DFT results

Compound, Space group, System, Functional, "Closest boron–indium distance, charge state 0 [angstrom]", "B off-site displacement, q = 0 [angstrom]", "Closest boron–indium distance, charge state -1 [angstrom]", "B off-site displacement, q = -1 [angstrom]", "Closest boron–indium distance, charge state -2 [angstrom]", "B off-site displacement, q = -2 [angstrom]"
cubic In4AsP3, "P-43m, cubic", "boron-for-phosphorus substitution, an ordered alloy", HSE, 2.34, 0.01, 2.29, 0.02, 2.25, 0.01
zinc-blende indium monophosphide, "F-43m, cubic", boron-for-phosphorus substitution, HSE, 2.26, 0.09, 2.26, 0.04, 2.24, 0.03